Simulation summary

At the r2SCAN+rVV10 level, wurtzite-structure AlN with 33.3% of its cation sites occupied by Gd ((0001) thin film, in-plane biaxial strain +2%, one Al32Gd16N48 quasirandom supercell, homogeneous ferroelectric switching along the path through the planar h-BN-like configuration) (remark: this method missed its lab check; real films switch at far lower fields) shows an intrinsic coercive field for forward switching, from the steepest slope of the energy path of 26.8 MV/cm and an intrinsic coercive field from the maximum slope of the switching path, backward of 27.2 MV/cm.